formula & space group & system & method & remark & result \\
\hline
zinc-blende GaP & F-43m & Si on Ga's site next to Si on Ga's site, charge +1, C2v symmetry & PBEsol at r2SCAN's lattice & - & Si–P separation averaged over 4 neighbours of the defect's other silicon atom (64-site supercell, single-k-point sampling) 2.296 angstrom; interatomic distance d_Si–P averaged over 4 P atoms adjacent to one member of the defect's Si pair (single-k-point calculation, 64-site supercell) 2.295 angstrom \\
cubic yttria & - & pair made of Y-site Si and Y-site Zr (Si$_{\mathrm{Y}}$–Zr$_{\mathrm{Y}}$), charge +1, spin 1/2, on the Y site with 6 O at a mean 2.28 Å and the Y site with 6 O at a mean 2.28 Å, about C1 symmetry, nucleus: O with 3 Y at 2.25 to 2.28 Å and 1 Zr at 2.27 Å, 2.27 Å from the atom with the most spin & hybrid DFT (HSE06) & this charge is never the stable one & N$_{p}$↑ − N$_{p}$↓ in the atom's PAW sphere 0.016 electrons \\
Pb2ZrTiO6 & R3m & Ir on Pb's site, on the 3a site with 9 O neighbours at a mean 2.77 Å, with the pure elements as reservoirs & rev-vdW-DF2 with HSE06 band edges & a lower state may be missing; not checked against measurements & midgap formation energy 3.44 eV; stable charge state q at midgap E$_{F}$ -1 e \\
Si dangling bond backed by two Si and one O, with the dangling-bond Si swapped for As, near the HfO$_{2}$ interface on Si(001) & - & top interface HfO$_{2}$/Si(001), no. 1, 0.5 Å on the Si side & hybrid DFT (HSE06) & one site in one model & M$_{tot}$ (spin) for charge state -2 0.00 Bohr magnetons; shortest bond distance from the As atom, to a neighbouring Si, charge state -2 2.310 angstrom; intrinsic atomic orbital charge, As atom, q = -2 -0.47 e \\
Si$_{2}$H$_{6}$* dissociation to SiH$_{3}$SiH$_{2}$* + H* on the (10$\bar{1}$2) face of Si-terminated NbSi$_{2}$ carrying 7.8 CH$_{3}$O per nm² & - & A = 1.53 nm² & RPBE//rev-vdW-DF2 & the surface itself rearranges; an adsorbed state may be short-lived; it may split as it lands; the barrier may be far too high, as the top wasn't joined to the reactant; no saddle, as the path falls straight to the products; the reactant is unbound in this method, so this means little & energy barrier of the proposed pathway from the adsorbed reactant 2.06 eV \\
substitutional P at the Σ5(210)[001] symmetric tilt grain boundary in fcc Cu & - & areal density of 1 P per 0.14 nm² of interface, extension normal to the interface at 0 K, in-plane cell vectors frozen, 30-site bicrystal, minimum width 3.6 Å, interfaces 12 Å apart, strain relative to the P-free bicrystal length, tensile stress positive & DFT (r2SCAN) & - & normal stress under 0% tensile strain 2.0 GPa; normal stress under 3% tensile strain 6.7 GPa; normal stress under 6% tensile strain 10.6 GPa; normal stress under 9% tensile strain 13.5 GPa; normal stress under 9.75% tensile strain 12.3 GPa; normal stress under 10.5% tensile strain 12.5 GPa \\
α-aluminum oxide & #167 & pair made of Al-site Hf and an O vacancy (Hf$_{\mathrm{Al}}$–V$_{\mathrm{O}}$), charge -1, spin 1, about C1 symmetry, nucleus: O with 4 Al at 1.86 to 1.98 Å, 3.23 Å from the atom with the most spin & r2SCAN on HSE06 geometries & the ground state is unsure; in a test radical the isotropic part was over 25% off the all-electron value & isotropic part of the ¹⁷O hyperfine tensor -35.2 MHz; anisotropic ¹⁷O hyperfine coupling constant b (A∥ = a + 2b) -2.92 MHz \\
hydroxylated (101) surface of α-cristobalite SiO$_{2}$, 4.9 OH nm⁻², all single silanols & - & reaction O-MoCl4* + H2O2 → O-MoCl3(OOH)* + HCl (co-reactant's ligand exchange; following O-H* + MoCl5 → O-MoCl4* + HCl; the grafted Mo is bonded to one O of the surface), surface supercell of 1.63 nm² & HSE06-D3(BJ)//r2SCAN+rVV10 with a CCSD(T) cluster correction & r2SCAN+rVV10 missed its lab check on barriers; a lower path may exist; other bonds change too; the saddle may be that of another motion & E$_{a}$,rev (from adsorbed products) 0.16 eV; overall kinetic barrier for reaction and desorption (largest cumulative climb between any state and a later one) 1.13 eV \\
the reactant complex of the gas-phase abstraction Pt(acac)2 + O → Pt(CH3C(O)CHC(CH2)O)(acac) + OH & - & triplet; acac: acetylacetonate & PW6B95-D3(BJ)//ωB97X-D3(BJ) & not checked against measurements & enthalpy at 298 K with respect to the infinitely separated reactants -26.5 kJ mol⁻¹ \\
cobalt disilicide (CoSi$_{2}$) & #225 & Re interstitial (Re$_{\mathrm{i}}$) & optB86b-vdW on r2SCAN geometries & not checked against measurements & solution energy of Re relative to bulk Re 0.63 eV \\
amorphous Ga-Zn oxide (Ga:Zn = 1:1) & - & O atom (bonded to 1 Ga and 3 Zn; 2.84 Å from the defect) at interstitial H (charge -1; as H on metal; nearest metals Ga at 1.6 Å, Zn at 2.1 Å, Ga at 2.9 Å, Zn at 3.0 Å and Zn at 3.3 Å) & DFT (r2SCAN) & such values missed their lab check; a learned potential made the glass; usually not the lowest form at this charge & C_Q(¹⁷O) 2.41 MHz; η (EFG) 0.72 \\
N adatom defect in free-standing monolayer MoSi$_{2}$N$_{4}$ & - & - & hybrid DFT (HSE06) & not checked against measurements & binding energy of the free neutral atom to the sheet (positive if bound) -0.01 eV \\
zinc-blende gallium arsenide & - & Ga-site Mo (Mo$_{\mathrm{Ga}}$), M$_{tot}$ = 2 μ_B at q = +1, M$_{tot}$ = 1 μ_B at q = 0 & DFT (r2SCAN) & the spin is unsure; such values missed their lab check & reorganization energy in charge state +1, from the optimized geometry of charge state 0 0.07 eV; S (q = +1, from the q = 0 geometry) 3.1; ħΩ (charge +1, +1/0 configuration coordinate) 19 meV; reorganization energy in charge state 0, from the optimized geometry of charge state +1 0.07 eV; S (q = 0, from the q = +1 geometry) 3.1; ħΩ (charge 0, +1/0 configuration coordinate) 20 meV \\
Ge(001)-(2×1) with no spectator adsorbates around the reaction site & - & reaction SiH2Cl* → SiHCl* + H* (decomposition of an adsorbed fragment; the group's H moves to a surface Ge atom that is bonded to its site, and its Si atom bonds to a surface Ge atom that is bonded to its site) at neighbouring atoms of two dimers in one row (Ge-SiH2Cl and Ge-Cl), surface supercell of 2.56 nm² & transition-state theory on HSE06-D3(BJ)//r2SCAN+rVV10 & r2SCAN+rVV10 missed its lab check on barriers; a state with two lone dangling bonds may have a lower, spin-polarized form; the reference surface relaxed to a lower form & log10 k (k in s⁻¹) at 300 °C 6.3; log10 k (k in s⁻¹) at 400 °C 7.2; log10 k (k in s⁻¹) at 500 °C 7.9 \\
O_i in a-Ga-Zn-O (Ga:Zn = 1:2) & - & peroxide site (stable at charge 0), O(1) coordinated by Zn 1.96 Å, Ga 1.98 Å, O(2) by Ga 1.89 Å, Zn 2.08 Å & hybrid DFT (HSE06) & a learned potential made the glass; not checked against measurements, and a related check on crystals missed; one site in one model & (0/2-) CTL above the VBM 1.11 eV \\
In$_{2}$O$_{3}$ (cubic, Ia-3) with a substitutional Ta content of 4.8×10²⁰/cm³ (1.56% of In lattice sites) & - & ordered array of neutral impurities, 6 nearest-neighbor O, pure host's r2SCAN lattice, local symmetry 2, spin-orbit coupling neglected & TASK on r2SCAN geometries & the same calculation in HSE06 missed its lab check; another form is close in energy, and other methods may prefer it & ΔE$_{BM}$ (pristine host, rigid-band model, equal electron density) 1.128 eV; optical mass m$_{opt}$ of the unperturbed host bands filled to the same electron concentration 0.397 mₑ; bare plasma energy for the same number of electrons in the rigid bands of the undoped host 1.82 eV \\
clean Ge(001)-2×1 & - & reaction S (adatom) + Ge (top layer) → S (top layer) + Ge (adatom) (an adatom's exchange into the top layer), 2.56 nm² cell & rev-vdW-DF2//r2SCAN+rVV10 & not checked against measurements & reaction energy 0.24 eV; reaction energy into the product at the optimal site identified -0.24 eV \\
surface step Rh(chd)* → Rh* + chd* on the Rh(100) surface & - & chd: 1,3-cyclohexadiene & r2SCAN+rVV10//rev-vdW-DF2 & the same calculation in rev-vdW-DF2 missed its lab check; the barrier may be far too high, as the path may not begin at the reactant's lowest pose; DFT didn't follow the whole path & forward barrier E$_{a}$,fwd, referenced to the adsorbed reactant 1.77 eV \\
amorphous InZnO_x (In/Zn = 2/1) & - & hydroxyl's O at interstitial H (charge +1) & r2SCAN with a full core hole & such values missed their lab check; a learned potential made the glass; some sites aren't minima in HSE06; some sites include a lasting rearrangement of the glass & site-to-site variation (1σ) in the O K-edge XAS centroid energy across 32 sites 0.23 eV; O K-edge XAS centroid (528–548 eV, 1 eV broadening, calibrated to the measured ZnO peak, averaged over the 5 O sites bonded to 2 In) 539.32 eV; centroid of the O K-edge X-ray absorption spectrum from 528 to 548 eV, broadened by 1 eV, aligned to the experimental peak of ZnO and averaged over the 10 O sites coordinated by 2 In and 1 Zn 539.35 eV; O K-edge XAS centroid (528–548 eV, 1 eV broadening, calibrated to the measured ZnO peak, averaged over the 10 O sites bonded to 3 In) 539.23 eV; centroid of the O K-edge X-ray absorption spectrum from 528 to 548 eV, broadened by 1 eV, aligned to the experimental peak of ZnO and averaged over the 3 O sites coordinated by 1 In and 1 Zn 539.12 eV; centroid of the O K-edge X-ray absorption spectrum from 528 to 548 eV, broadened by 1 eV, aligned to the experimental peak of ZnO and averaged over the 4 O sites coordinated by 1 In and 2 Zn 539.19 eV \\
interstitial H in amorphous In-Ta oxide (In:Ta = 5:1) & - & - & DFT (r2SCAN) & a learned potential made the glass; not checked against measurements; some of its traps are shallow in r2SCAN, and may ionise in a larger cell & standard deviation across sites of the energy of a hydroxyl next to two trapped electrons relative to the hydride in charge state -1 0.47 eV \\
titanium disilicide (TiSi$_{2}$) & #70 & Zn randomly substituted for Si, mean over directions with stationary atoms, defect-to-lattice-site ratio 6.2:100, or 9% of the silicon positions & PBEsol + Kubo-Greenwood & - & ρ$_{res}$ 37.0 μΩ cm; ratio of residual resistivity ρ$_{0}$ to defect content 6.0 μΩ cm per % of sites \\
Rh(Me-amd)(CO)$_{2}$ + CH$_{3}$ → Rh(CH$_{3}$NC(CH$_{3}$)NCH$_{2}$)(CO)$_{2}$ + CH$_{4}$ in the gas phase & - & Me-amd: N,N'-dimethylacetamidinate & ωB97X-D3(BJ) & - & entropy of the doublet transition state relative to the separated reactants at 298 K and 1 bar -136.2 J/(mol K); vibrational zero-point component of Δ‡H on the doublet PES referenced to the separated reactants -2.3 kJ mol⁻¹ \\
H-terminated Si(111) (initially one H per surface Si) with 2.6 H atoms per nm² replaced by Br & - & recoil ejection of SiBr from the surface, T = 0 K, supercell area 1.15 nm², one trajectory following a 18.73 eV outward normal recoil of the whole SiBr species, with its Si atom 2.25 Å deeper than the topmost atom and 3 Si–Si bonds to the surface & r2SCAN molecular dynamics & - & out-of-plane translational kinetic energy of the SiBr group at time 73.88 fs 9.03 eV; out-of-plane translational kinetic energy of the SiBr group at time 86.32 fs 8.52 eV; out-of-plane translational kinetic energy of the SiBr group at time 99.38 fs 8.26 eV \\
cubic boron nitride & - & pair made of N-site O and a B vacancy (O$_{\mathrm{N}}$–V$_{\mathrm{B}}$), charge 0, spin 1, about C3v symmetry, nucleus: N with 4 B at 1.56 to 1.58 Å, 2.46 Å from the atom with the most spin, mean of 6 alike & hybrid DFT (HSE06) & - & N$_{p}$↑ − N$_{p}$↓ in the atom's PAW sphere 0.027 electrons \\
SnO$_{2}$ with an amorphous structure & - & reaction Sn-O + CH3OH → Sn-OCH3 + H-O of one molecule with one Sn-O bond, one bond selected for low product energy, r = 2.09 Å, CN(attacked Sn) = 6 O, CN(leaving O) = 3 Sn, angles to the bond at the leaving atom 106° and 124° & PBE0-D3(BJ) on r2SCAN+rVV10 geometries & not checked against measurements; a learned potential made the glass; other bonds change too; the search is unsure in glasses with a metal & initial-state energy (molecule next to the bond) referenced to the free gas and the bare glass 0.45 eV \\
amorphous InGaO_x (In/Ga = 1/1) & - & O atom (bonded to 3 In and 1 Ga; 3.32 Å from the defect) at an O vacancy with one H 2.1 Å away (charge -1; as H on metal; the missing O was bonded to 1 In and 2 Ga; the metals nearest to the vacant site are Ga at 1.4 Å, In at 1.7 Å, Ga at 2.5 Å, Ga at 3.4 Å and Ga at 3.4 Å) & LAK on r2SCAN geometries & such values missed their lab check; a learned potential made the glass; the structure isn't a minimum in HSE06; metals trap two of the electrons, and in HSE06 such forms are almost never as stable as charge +1 & C_Q(¹⁷O) -3.50 MHz \\
amorphous SiO$_{2}$ film with TiN(001) top and bottom electrodes and 1.7 × 10¹⁴ cm⁻² of extra oxygen & - & Ti atom (bonded to 5 N at 2.11 to 2.16 Å and 1 Si at 2.78 Å; 1.9 Å from the defect's centre; in the electrode's outer plane) at an O vacancy (1.9 Å into the amorphous SiO2 from the electrode's outer plane) in a stack & r2SCAN ΔSCF & atoms' shifts narrowly missed their lab check; one small model of the interface & XPS binding-energy shift of Ti 2p from the same atom's defect-free value -0.43 eV \\
the gas-phase protolysis Ta(CH3)3Cl2 + CH3CH2OH → Ta(CH3CH2O)(CH3)2Cl2 + CH4 & - & - & CCSD(T)//ωB97X-D3(BJ) & the same calculation in ωB97M-V missed its lab check on transition metals' reaction enthalpies & enthalpy of reaction at 298 K -184.2 kJ mol⁻¹ \\
amorphous GaZnO_x (Ga/Zn = 5/1) & - & Zn atom (bonded to 4 O; 3.08 Å from the defect) at an O vacancy with one H 4.0 Å away (charge +1; as H on metal; the missing O was bonded to 3 Ga; the metals nearest to the vacant site are Ga at 1.7 Å, Ga at 2.1 Å, Ga at 2.4 Å, Ga at 3.0 Å and Ga at 3.4 Å) & DFT (r2SCAN) & not checked against measurements; a learned potential made the glass; includes a lasting rearrangement of the glass; without the cell's charged background, about 0.2 eV higher per unit of positive charge; with the core hole its sign may differ & initial-state contribution to the Zn 1s binding energy shift from the average over Zn atoms in the defect-free film 0.01 eV; Zn 1s binding energy shift in the initial-state approximation, relative to the same atom without the defect -0.13 eV \\
amorphous Ga-Zn oxide (Ga:Zn = 2:1) & - & O atom (bonded to 2 Ga and 1 Zn; 3.17 Å from the defect) at an O vacancy (charge 0; the missing O was bonded to 2 Ga and 1 Zn; nearest metals Ga at 1.4 Å, Zn at 1.7 Å, Ga at 1.8 Å, Zn at 3.3 Å and Ga at 3.5 Å) & DFT (r2SCAN) & such values missed their lab check; a learned potential made the glass & C_Q(¹⁷O) 4.64 MHz; η (EFG) 0.49 \\
CH$_{3}$CH$_{2}$OH* → CH$_{3}$CHOH* + H* on Ru(0001) precovered with 1.3 dmbd nm⁻² & - & 1.59 nm² cell, dmbd: 2,3-dimethylbutadiene & harmonic transition-state theory on r2SCAN+rVV10//rev-vdW-DF2 & the same calculation in rev-vdW-DF2 missed its lab check on clean surfaces' barriers; any barrier to entering the layer is left out & log10 of the probability of reaction per impinging gas molecule at 300 °C, provided the layer does not block it -2.0 \\
gaseous SnCl4(PH3) & - & name: tetrachloro(phosphine)tin & G0W0@ωB97X-D3(BJ)//ωB97X-D3(BJ) & not checked against measurements & binding energy of the occupied level numbered 8 from the HOMO, degenerate sets counted once 17.1 eV; binding energy of the occupied level numbered 9 from the HOMO, degenerate sets counted once 22.5 eV; binding energy of the occupied level numbered 10 from the HOMO, degenerate sets counted once 24.4 eV; binding energy of the occupied level numbered 11 from the HOMO, degenerate sets counted once 25.0 eV; binding energy of the occupied level numbered 12 from the HOMO, degenerate sets counted once 25.7 eV \\